DFT results

PBEsol predicts that ordered Cd0.25Zn0.75O [P3m1] (remark: without LO-TO splitting) has a highest optical phonon frequency at Γ of 565 1/cm. mBEEF gives ordered In0.25Al0.75P0.5Sb0.5 [P-4m2] an average electron effective mass of 0.30 mₑ. r²SCAN+rVV10 gives Tl2Pb2S3 [C2/m] ((001) biaxial strain, ε = -1%) (remark: without LO-TO splitting) a highest optical phonon frequency at Γ of 253 1/cm. SevenNet-l3i5 (machine-learned potential) predicts that ordered PbS0.6Te0.4 [C2/m] has a VRH shear modulus G of 21.33 GPa, a VRH-averaged elastic modulus E of 54.88 GPa, a Hill-averaged Poisson ratio of 0.286, a polycrystalline longitudinal elastic wave velocity v_l of 3.057 km s⁻¹, a transverse elastic wave velocity in the polycrystal of 1.673 km s⁻¹ and a θ_D from the mean sound velocity of 178.3 K. MS-B86bl gives Mg3STe2 [P-3m1] an enthalpy of formation of -1.0 eV atom⁻¹. HSE06 predicts that SnVSe2Te2 [P3m1] has a total magnetic moment per atom of 0.2 μB/atom. AM05 gives NbSiC2 [P63mc] (remark: doubtful: it includes the strain energy of another functional's geometry) an enthalpy of formation of 0.2 eV atom⁻¹. PBEsol predicts that ordered Sr0.5Ca0.5CO3 [R-3] has a directionally averaged hole effective mass (harmonic mean) of 2.511 mₑ, a VRH shear modulus G of 26.77 GPa, a VRH-averaged elastic modulus E of 71.70 GPa, a max. Γ phonon freq. (computed cell) of 1431 1/cm, a Hill-averaged Poisson ratio of 0.339 and a polycrystalline longitudinal elastic wave velocity v_l of 5.934 km s⁻¹.